First-principles data

With DFT-PBEsol, we obtain for W3Ru (space group Immm, #71) a lowest optical phonon at the zone centre (negative if imaginary) of 95.91 cm⁻¹.